Simulation summary

CrB-type calcium monosilicide | r²SCAN (remark: not checked against measurements) | total Fermi surface area, summed over both spins: 9.86 Å⁻² | average carrier speed at the Fermi level: 4.67 ×10⁵ m/s | Fermi-level DOS per atom: 0.357 states/(eV atom)